{"formula": "interstitial Si near the interface of HfO2/SiO2 on Si(001)", "case": "1.7 Å into the amorphous SiO2 from interface 2, the first interface of SiO2 with HfO2, bonded to 2 O at charge +2, bonded to 3 O + 1 Si at charge 0", "xc": "HSE06 hybrid DFT", "remark": "one site in one model; shallow levels aren't counted; includes a wider rearrangement of the stack", "stable charge across the gap of Si [e]": 2}
{"formula": "SiO2 layer on Si(001) (model no. 3)", "case": "Si dangling bond (backed by three Si, a centre of the Pb family) with added CH3 near the interface, 0.9 Å into the Si from interface 1", "xc": "HSE06 hybrid DFT", "remark": "one site in one model; shallow levels aren't counted; a lower structure may be missing; its depth differs with its charge", "stable charge across the gap of Si [e]": 0.00}
{"formula": "interstitial oxygen near the interface between HfO2 and Si(001)", "case": "8.0 Å into the Si from interface 2, the lower (001) face of Si against HfO2, bonded to 2 Si at charge 0", "xc": "HSE06 hybrid DFT", "remark": "one site in one model; shallow levels aren't counted", "stable charge across the gap of Si [e]": 0.00}